According to r2SCAN, Pt₃Ga₃Si₄ (space group Im3̄m, cubic) has a density ρ of 9.50 g/cm3, a decomposition energy (negative if stable) of 43 meV atom⁻¹, an E_coh of 4.89 eV/atom and a N(E_F) of 0.10 per eV per atom.
According to r2SCAN+rVV10, half-Heusler ZrNiGe (space group F-43m) has a density ρ of 7.42 g/cm3, a decomposition energy (negative if stable) of -82 meV atom⁻¹ and an E_coh of 5.85 eV/atom.
According to r2SCAN+U, CsCuO (space group I4₁/acd, tetragonal) has a density ρ of 4.90 g/cm3 and a decomposition energy (negative if stable) of 35 meV atom⁻¹.
According to r2SCAN, YTa₃O₉ (space group P2₁/m, monoclinic) has a density ρ of 8.01 g/cm3, a decomposition energy (negative if stable) of 1 meV atom⁻¹ and an E_coh of 7.43 eV/atom.
According to r2SCAN+rVV10, BiNOF6 (space group R3) has a density ρ of 4.80 g/cm3, a decomposition energy (negative if stable) of -16 meV atom⁻¹ and an E_coh of 3.29 eV/atom.
At the r2SCAN+rVV10 level, TiTa₂SbTe₆ (space group Fmm2, orthorhombic) shows a density ρ of 9.04 g/cm3, a decomposition energy (negative if stable) of 35 meV atom⁻¹ and an E_coh of 4.41 eV/atom.
According to r2SCAN, PON (space group Cc) has a density ρ of 2.70 g/cm3, a decomposition energy (negative if stable) of -54 meV atom⁻¹ and an E_coh of 4.94 eV/atom.
According to r2SCAN, Mn2Ge (space group Pnma) has a density ρ of 6.74 g/cm3, a decomposition energy (negative if stable) of 13 meV atom⁻¹, an E_coh of 3.61 eV/atom and a N(E_F) of 0.61 per eV per atom.